Calculated properties

LDA run on Zn3InAlO6 [R3m], (0001)-plane biaxial strain: -2% finished: computed minimum vertical band gap = 1.234 eV